Calculated properties

At the DFT-r2SCAN level, a neutral Pt-site vacancy in rhombohedral Mg12 Pt10 Zn3 (space group R3m, no. 160) (Pt-rich) shows a formation energy E_f of 0.56 eV.

According to DFT-HSE06, monoclinic Ca7 Co4 N12 Na5 (space group Pm, no. 6) has a calculated min. direct gap of 1.56 eV.